Calculated properties

Compound  System  Method  Remark  Electric quadrupole coupling constant C_Q of the O-17 nucleus [MHz]  Asymmetry ηQ of the quadrupole coupling tensor
a-InZnO (In:Zn = 1:3)  O atom (bonded to 1 In and 3 Zn; 2.78 Å from the defect) at an O vacancy holding one H (charge -1; as H on metal; the missing O was bonded to 1 In and 3 Zn; nearest metals Zn at 1.5 Å, Zn at 1.9 Å, In at 2.2 Å, Zn at 2.7 Å and Zn at 2.9 Å)  r2SCAN  such values missed their lab check; a learned potential made the glass; it may ionize in a larger cell; metals trap two of the electrons, and in HSE06 such forms are almost never as stable as charge +1  -2.39  0.62
amorphous In-Ga-Zn-O (In:Ga:Zn = 10:1:1)  O atom (bonded to 3 In; 3.07 Å from the defect) at an O vacancy holding one H (charge -1; as H on metal; the missing O was bonded to 3 In; nearest metals In at 1.8 Å, In at 2.2 Å, In at 2.2 Å, In at 2.9 Å and In at 3.6 Å)  r2SCAN  such values missed their lab check; a learned potential made the glass; it may ionize in a larger cell; metals trap two of the electrons, and in HSE06 such forms are almost never as stable as charge +1  3.87  0.28